Simulation summary

N-decorated (10-12)[1-210] symmetric tilt grain boundary in hcp Ru, interstitial solute, N/A = 5.84 nm⁻² / r2SCAN + Landauer transport (remark: this method missed its lab check on pure metals' clean boundaries; may not be converged) / specific resistance added to the clean boundary's: 0.066 fΩ m² / specific resistance: 0.610 fΩ m² / mean electron reflection probability: 51.5 % / Landauer conductance per area: 0.8442 ×10¹⁵ S/m²
Ag solute at the fcc Cu Σ5 (001) twist boundary, Cu-site substitution, solute areal density 3.13 nm⁻² / PBEsol + Landauer transport (remark: the same calculation in r2SCAN missed its lab check on pure metals' clean boundaries; may not be converged) / specific resistance added to the clean boundary's: 0.005 fΩ m² / specific resistance: 0.165 fΩ m² / mean electron reflection probability: 15.5 % / Landauer conductance per area: 0.9381 ×10¹⁵ S/m²
C at the Σ9 (114)[1-10] symmetric tilt grain boundary in bcc Mo, interstitial, 1.19 solute atoms per nm² / PBEsol + Landauer transport (remark: the same calculation in r2SCAN missed its lab check on pure metals' clean boundaries) / specific resistance added to the clean boundary's: -0.013 fΩ m² / specific resistance: 0.828 fΩ m² / mean electron reflection probability: 51.3 % / Landauer conductance per area: 0.6190 ×10¹⁵ S/m²